DFT results

We ran HSE06+D3 on C5H3IN2O2 (P1, #1) (under 4 GPa pressure) and found that its computed band gap E_g is 2.20 eV.